low-cristobalite SiO2(101) (single-silanol coverage: 4.9 nm⁻²), gain peak (mostly the O-H stretch of weakly hydrogen-bonded OH bonded to Si; the highest in wavenumber of 3 such) in the infrared difference spectrum (after less before, reacting groups only, field normal to the surface, 20 cm-1 line width) of the step Zr-O-H* + HfCl4 → Zr-O-HfCl3* + HCl (earlier: ZrCl4 binds at O-H and loses Cl as HCl, then H2O replaces the grafted group's Cl with OH, releasing HCl (three times)), computational cell 1.6 nm² in area by r²SCAN+rVV10 (remark: such values missed their lab check in r2SCAN+rVV10; the product may have lower forms) -> harmonic wavenumber 3778 cm-1